DFT results

Task: estimate the PBE result for ordered Hf₀.₅Zr₀.₅S₂ (Pmmn, #59).
Answer: calculated band-gap energy 0.82 eV

Q: What does HSEsol give for ordered Hf₀.₂₅Zr₀.₂₅Ti₀.₅S₂ (P3m1, #156) ((0001) plane strained biaxially by +4.5%)?
A: The calculated band-gap energy is 0.76 eV.

Q: What does PBEsol give for Rb2PtC2 (P-3m1)?
A: The calculated band-gap energy is 1.05 eV.

Q: What does PBEsol give for aluminum arsenide (AlAs) ((001) plane strained biaxially by -1.5%)?
A: The calculated band-gap energy is 1.27 eV.
Measurements on unstrained AlAs (F-43m) find a band gap of 2.16 eV (approximate).

Q: What does HSE06@PBE give for 2H-gallium arsenide (under +2.25% shear between [112̄0] and [11̄00])?
A: The calculated band-gap energy is 1.14 eV.
As measured, unstrained GaAs (zincblende, F-43m) has a band gap of 1.42 eV (298 K).

Q: What does r2SCAN give for hafnium zirconium nickel silicide (Hf₂ZrNiSi₄) (Pm, #6)?
A: The calculated band-gap energy is 0.00 eV.

Q: What does WC give for MnNi3 (Pmmm)?
A: The calculated band-gap energy is 0.00 eV.
When MnNi3 (ordered fcc, Pm-3m) is measured, the band gap is 0 eV (metallic, no gap).

Q: What does PBEsol0 give for ordered InSe₀.₅S₀.₅ (P6̄m2, #187) (33% unlike-species pairs, P6̄m2 ordering)?
A: The calculated band-gap energy is 1.77 eV.

Q: What does PBE0@PBE give for InGaAlN3 (Cm) (-1% biaxial strain in the (001) plane)?
A: The calculated band-gap energy is 3.15 eV.

Task: estimate the PBE0@PBE result for tetragonal stannous fluoride.
Answer: calculated band-gap energy 4.79 eV

Q: What does LDA+SOC give for the Ti-V compound TiV (Cmmm, #65)?
A: The calculated band-gap energy is 0.00 eV.

Task: estimate the PBE+rVV10L result for C15 YIr2 (Fd-3m) (+0.5% biaxial strain in the (001) plane).
Answer: calculated band-gap energy 0.00 eV
Measurements on unstrained YIr2 (Fd-3m) find a band gap of 0 eV (a metal, no gap).

Task: estimate the PBEsol result for AcN (P63mc) (-0.75% biaxial strain in the (0001) plane).
Answer: calculated band-gap energy 0.00 eV

Task: estimate the SCAN result for indium gallium aluminum phosphide (In₃Ga₂AlP₆) (P3m1, #156).
Answer: calculated band-gap energy 1.13 eV

Task: estimate the HSE06@PBE result for ordered Mg₀.₂₅Cd₀.₂₅Zn₀.₅S (P3m1, #156) ((0001) plane strained biaxially by -0.5%).
Answer: calculated band-gap energy 2.89 eV

Q: What does r2SCAN give for rock-salt ZnS (Fm-3m) (remark: doubtful: the gap is so narrow that the bands may be crossed or inverted)?
A: The calculated band-gap energy is 0.12 eV.
In the lab, ZnS (zincblende, F-43m) shows a band gap of 3.68 eV (300 K).